Calculated properties

Fe5PtPdNi3 (space group Amm2) was studied in PET-OMat-S (machine-learned potential), where its shear modulus (Hill average) equals 84.04 GPa, its Young's modulus (Hill average) equals 214.1 GPa, its Poisson's ratio (Hill average) equals 0.274, its longitudinal speed of sound in a polycrystal equals 5.140 km/s, its transverse speed of sound in a polycrystal equals 2.867 km/s and its elastic Debye temperature equals 411.8 K. InGa4As2Sb3 (space group R3m) was studied in PET-MAD-S 1.6 (machine-learned potential), where its shear modulus (Hill average) equals 31.03 GPa, its Young's modulus (Hill average) equals 77.86 GPa, its elastic constant C11 equals 98.85 GPa, its elastic constant C12 equals 32.58 GPa, its elastic constant C13 equals 25.86 GPa and its elastic constant C33 equals 110.0 GPa. HfTa2WC4 (space group P2/m) was studied in MACE-MPA-0 (machine-learned potential), where its shear modulus (Hill average) equals 201.1 GPa, its Young's modulus (Hill average) equals 508.1 GPa, its highest zone-centre vibration of the computed cell equals 688.5 cm⁻¹, its Poisson's ratio (Hill average) equals 0.264, its longitudinal speed of sound in a polycrystal equals 6.627 km/s and its transverse speed of sound in a polycrystal equals 3.755 km/s. Al2GeSe (space group Pmmm) was studied in SevenNet-0 (machine-learned potential) (remark: doubtful), where its shear modulus (Hill average) equals 29.29 GPa, its Young's modulus (Hill average) equals 78.91 GPa, its Poisson's ratio (Hill average) equals 0.347, its longitudinal speed of sound in a polycrystal equals 5.206 km/s, its transverse speed of sound in a polycrystal equals 2.520 km/s and its elastic Debye temperature equals 318.8 K. BeAg2SnTeS3 (space group P1) was studied in PET-OMat-S (machine-learned potential), where its shear modulus (Hill average) equals 19.16 GPa, its Young's modulus (Hill average) equals 51.11 GPa, its highest zone-centre vibration of the computed cell equals 507.6 cm⁻¹, its energy of mixing from BeAg2SnS4 and BeAg2SnTe4 in the I-4 structure equals 19.04 meV/atom, its Poisson's ratio (Hill average) equals 0.334 and its longitudinal speed of sound in a polycrystal equals 3.931 km/s. Within PET-MAD-S 1.6 (machine-learned potential), InGa4AsSb4 (space group Cm) is found to have a shear modulus (Hill average) of 29.14 GPa, a Young's modulus (Hill average) of 72.90 GPa, a Poisson's ratio (Hill average) of 0.251, a Vickers hardness (empirical estimate) of 4.400 GPa, a longitudinal speed of sound in a polycrystal of 3.982 km/s and a transverse speed of sound in a polycrystal of 2.296 km/s. Within PBEsol, Pb6S5Te (space group C2/m) is found to have a shear modulus (Hill average) of 29.49 GPa, a Young's modulus (Hill average) of 75.17 GPa, a Poisson's ratio (Hill average) of 0.275, a longitudinal speed of sound in a polycrystal of 3.475 km/s and a transverse speed of sound in a polycrystal of 1.937 km/s. Within SevenNet-0 (machine-learned potential), Sr2Ga2TaNbO10 (space group P-1) is found to have a shear modulus (Hill average) of 49.51 GPa, a Young's modulus (Hill average) of 128.0 GPa, a highest zone-centre vibration of the computed cell of 838.6 cm⁻¹, an energy of mixing from SrGaTaO5 and SrGaNbO5 in the C2/c structure of 0.184 meV/atom, a Poisson's ratio (Hill average) of 0.293 and a longitudinal speed of sound in a polycrystal of 5.552 km/s. Within EAM (force field), Ta5W3 (space group R32) is found to have a shear modulus (Hill average) of 89.25 GPa, a Young's modulus (Hill average) of 236.5 GPa, a highest zone-centre vibration of the computed cell of 246.1 cm⁻¹, an energy of mixing from W and Ta in the Pm-3n structure of -10.27 meV/atom, a Poisson's ratio (Hill average) of 0.325 and a longitudinal speed of sound in a polycrystal of 4.456 km/s. Y2AgSe (space group Cmcm) was studied in PET-OMat-S (machine-learned potential), where its shear modulus (Hill average) equals 30.10 GPa, its Young's modulus (Hill average) equals 78.93 GPa, its Poisson's ratio (Hill average) equals 0.311, its longitudinal speed of sound in a polycrystal equals 4.234 km/s, its transverse speed of sound in a polycrystal equals 2.216 km/s and its elastic Debye temperature equals 253.4 K. Within MACE-MPA-0 (machine-learned potential), NiAgAl2 (space group P4/mmm) is found to have a shear modulus (Hill average) of 36.91 GPa, a Young's modulus (Hill average) of 99.50 GPa, an elastic constant C11 of 163.9 GPa, an elastic constant C12 of 89.80 GPa, an elastic constant C13 of 96.19 GPa and an elastic constant C33 of 111.6 GPa. Pt5Zn4Ga (space group P4/mmm) was studied in PET-MAD-S 1.6 (machine-learned potential), where its shear modulus (Hill average) equals 57.61 GPa, its Young's modulus (Hill average) equals 155.9 GPa, its elastic constant C11 equals 277.2 GPa, its elastic constant C12 equals 113.0 GPa, its elastic constant C13 equals 156.8 GPa and its elastic constant C33 equals 195.1 GPa. Hf4InC2Sb (space group P-6m2) was studied in PET-OMat-S (machine-learned potential), where its shear modulus (Hill average) equals 74.26 GPa, its Young's modulus (Hill average) equals 187.6 GPa, its elastic constant C11 equals 227.8 GPa, its elastic constant C12 equals 76.56 GPa, its elastic constant C13 equals 89.12 GPa and its elastic constant C33 equals 221.7 GPa. Co3PtNi2 (space group P3m1) was studied in PET-OMat-S (machine-learned potential), where its shear modulus (Hill average) equals 101.5 GPa, its Young's modulus (Hill average) equals 258.9 GPa, its elastic constant C11 equals 366.9 GPa, its elastic constant C12 equals 131.4 GPa, its elastic constant C13 equals 94.18 GPa and its elastic constant C33 equals 358.2 GPa. Within PET-OMAD-S (machine-learned potential), Y2Sc3 (space group I4/mmm) is found to have a shear modulus (Hill average) of 22.88 GPa, a Young's modulus (Hill average) of 58.41 GPa, an elastic constant C11 of 79.88 GPa, an elastic constant C12 of 14.06 GPa, an elastic constant C13 of 36.09 GPa and an elastic constant C33 of 59.67 GPa. Nb8Co12GaSiGe2 (space group P3m1) was studied in PET-OMat-S (machine-learned potential), where its shear modulus (Hill average) equals 95.73 GPa, its Young's modulus (Hill average) equals 246.4 GPa, its highest zone-centre vibration of the computed cell equals 427.3 cm⁻¹, its energy of mixing from Nb4Co6SiGe and Nb4Co6GaGe in the P-6m2 structure equals 0.023 meV/atom, its Poisson's ratio (Hill average) equals 0.287 and its longitudinal speed of sound in a polycrystal equals 6.004 km/s. BaZrNb2O8 (space group P-3m1) was studied in MACE-MPA-0 (machine-learned potential), where its shear modulus (Hill average) equals 18.83 GPa, its Young's modulus (Hill average) equals 51.44 GPa, its elastic constant C11 equals 106.6 GPa, its elastic constant C12 equals 65.84 GPa, its elastic constant C13 equals 36.13 GPa and its elastic constant C33 equals 93.51 GPa. Within MACE-MPA-0 (machine-learned potential), PdCu19 (space group P4/mmm) is found to have a shear modulus (Hill average) of 48.02 GPa, a Young's modulus (Hill average) of 128.7 GPa, an elastic constant C11 of 165.6 GPa, an elastic constant C12 of 118.0 GPa, an elastic constant C13 of 119.3 GPa and an elastic constant C33 of 160.3 GPa. Within PBEsol, LaNiO6I (space group P312) is found to have a shear modulus (Hill average) of 49.74 GPa, a Young's modulus (Hill average) of 132.8 GPa, an elastic constant C11 of 218.5 GPa, an elastic constant C12 of 118.8 GPa, an elastic constant C13 of 93.25 GPa and an elastic constant C33 of 174.3 GPa. Within r2SCAN+D3(BJ), Ga2TeS (space group Cm) is found to have a shear modulus (Hill average) of 16.93 GPa, a Young's modulus (Hill average) of 42.55 GPa and a Poisson's ratio (Hill average) of 0.257. Within PET-OMat-S (machine-learned potential), MgCd3S4 (space group P-43m) is found to have a shear modulus (Hill average) of 18.37 GPa, a Young's modulus (Hill average) of 49.47 GPa, an energy of mixing from CdS and MgS in the F-43m structure of 1.476 meV/atom, a Poisson's ratio (Hill average) of 0.347, a longitudinal speed of sound in a polycrystal of 4.418 km/s and a transverse speed of sound in a polycrystal of 2.140 km/s. Within PET-OMat-S (machine-learned potential), TiPtCoCu (space group P21/m) is found to have a shear modulus (Hill average) of 74.83 GPa, a Young's modulus (Hill average) of 197.5 GPa, a highest zone-centre vibration of the computed cell of 255.9 cm⁻¹, a Poisson's ratio (Hill average) of 0.320, a longitudinal speed of sound in a polycrystal of 4.980 km/s and a transverse speed of sound in a polycrystal of 2.563 km/s. Within PET-OMat-S (machine-learned potential), Co2Ni2Cu (space group P-3m1) is found to have a shear modulus (Hill average) of 86.10 GPa, a Young's modulus (Hill average) of 221.6 GPa, an elastic constant C11 of 307.1 GPa, an elastic constant C12 of 118.9 GPa, an elastic constant C13 of 92.74 GPa and an elastic constant C33 of 335.2 GPa. Within SevenNet-0 (machine-learned potential), Ti2NiPtGe2 (space group P-4m2) is found to have a shear modulus (Hill average) of 24.84 GPa, a Young's modulus (Hill average) of 70.06 GPa, an energy of mixing from TiPtGe and TiNiGe in the F-43m structure of 10.99 meV/atom, a Poisson's ratio (Hill average) of 0.410, a longitudinal speed of sound in a polycrystal of 4.453 km/s and a transverse speed of sound in a polycrystal of 1.736 km/s.